Computed values

crystal; symmetry; system; method; a-axis lattice constant [Å]; b lattice parameter [Å]; c-axis length [Å]; ρ_calc [g/cm^3]; mean nearest-neighbour (NN) spacing [Å]; minimum first-shell coordination distance d_min of Cl [Å]
CsRbHOCl; No. 1; -0.75% biaxial strain parallel to (001); r2SCAN; 4.454; 4.451; 7.013; 3.316; 2.095; 2.848